Simulation summary

HSE06 gives calcium trisulfide (CaS$_3$) (space group Aea2) a formation enthalpy of -1.1 eV atom⁻¹.
PBEsol predicts that LaMg6Al2 (space group P4/mmm) has a formation enthalpy of -0.1 eV atom⁻¹.
r²SCAN+rVV10 gives Cu$_3$AuSn$_4$Sb$_4$ (space group P-43m) (remark: doubtful: it includes the strain energy of another functional's geometry) a formation enthalpy of 0.1 eV atom⁻¹.
LDA predicts that ZrTi$_2$Se$_6$ (space group P-3m1) (remark: doubtful: it includes the strain energy of another functional's geometry) has a formation enthalpy of -1.2 eV atom⁻¹.
PBEsol predicts that Nb$_2$SiP (space group P4mm) has a formation enthalpy of -0.6 eV atom⁻¹.
PBEsol gives MgCu$_2$SiS$_3$Se (space group Cm) a formation enthalpy of -0.7 eV atom⁻¹.
PET-OMat-S+D3(BJ) (machine-learned potential) gives AgBS$_2$ (space group I-42d) a formation enthalpy of -0.3 eV atom⁻¹.
HSE06+D3(BJ) gives Re$_3$S$_5$Te (space group Cm) a formation enthalpy of -0.4 eV atom⁻¹.
optB88-vdW predicts that ZrVMo (space group Imma) (remark: doubtful: it includes the strain energy of another functional's geometry) has a formation enthalpy of -0.1 eV atom⁻¹.
PBEsol gives Y2InGaN4 (space group Amm2) a formation enthalpy of -0.8 eV atom⁻¹.
PET-OMat-S (machine-learned potential) predicts that Eu$_4$Pt (space group P2/m) has a formation enthalpy of -0.5 eV atom⁻¹.
MACE-MPA-0+D3(BJ) (machine-learned potential) predicts that Na2AcLuS4 (space group P2/m) has a formation enthalpy of -1.9 eV atom⁻¹.
PET-MAD-S 1.6 (machine-learned potential) predicts that Cd$_2$Pb$_2$SeS$_3$ (space group C2) has a formation enthalpy of -0.7 eV atom⁻¹.
HSE06 gives NbTa$_3$CN$_3$ (space group P3m1) a formation enthalpy of -1.0 eV atom⁻¹.
optB86b-vdW gives A15 Mo3Pt (space group Pm-3n) a formation enthalpy of -0.1 eV atom⁻¹.
MS-B86bl predicts that Y$_6$Al$_2$N (space group Fm-3m) has a formation enthalpy of -0.6 eV atom⁻¹.
PET-OMat-S (machine-learned potential) predicts that Mg$_8$Cu$_2$AlZn (space group P422) has a formation enthalpy of -0.1 eV atom⁻¹.
TM predicts that CaMgPO$_4$F (space group C2/c) has a formation enthalpy of -3.1 eV atom⁻¹.
HSE06 predicts that Y3O4I (space group P4/mmm) (remark: doubtful: it includes the strain energy of another functional's geometry) has a formation enthalpy of -3.3 eV atom⁻¹.
HSE06 predicts that IrSnTe (space group P2$_1$/c) has a formation enthalpy of -0.5 eV atom⁻¹.
r2SCAN predicts that La$_3$YIn$_4$S$_{12}$ (space group Pm) has a formation enthalpy of -1.6 eV atom⁻¹.
LDA gives Nb$_2$Ga$_3$Pd$_3$ (space group C222) (remark: doubtful: it includes the strain energy of another functional's geometry) a formation enthalpy of -0.3 eV atom⁻¹.
r2SCAN predicts that NbIrCuPt (space group Pmmm) has a formation enthalpy of -0.4 eV atom⁻¹.
PET-OMAD-S (machine-learned potential) predicts that LiCdBi (space group F-43m) has a formation enthalpy of -0.3 eV atom⁻¹.